DFT results

When Ni4Cu9Al11 in Cmmm is calculated with DFT (r2SCAN), the mean Bader basin volume (Ni) is 19.1 Å³, the mean Bader basin volume (Cu) is 16.0 Å³ and the mean Bader basin volume (Al) is 7.6 Å³. We ran DFT (r2SCAN) on Ti3NiPd3As4 in Pm and found that its mean Bader basin volume (Ti) is 10.5 Å³, its mean Bader basin volume (Ni) is 12.7 Å³, its mean Bader basin volume (Pd) is 17.6 Å³ and its mean Bader basin volume (As) is 20.2 Å³.